OCFO adsorbed on the Ir (100) facet by optB88-vdW//rev-vdW-DF2 (remark: the same calculation in rev-vdW-DF2 missed its lab check) → reaction energy of formation from gaseous H₂O, CH₄, HF and H₂ 1.37 eV
intermediate in the aqueous cleavage of the Mo-N bond of MoO2(OH)-NHMoO2OH (a cluster model of the oxidised surface of a nitride of Mo) by F⁻, 3 further explicit waters, etchant at 1 mol/L, a path on which the metal first binds the new group; at this point: with the bond whole and a new group other than water on the metal by B3LYP-D4/C-PCM → length of the Mo–N bond to the leaving group 2.431 angstrom, molybdenum–fluorine distance in the new bond 1.953 angstrom, angle θ between the newly formed bond and the bond to the leaving group (LG) 75 deg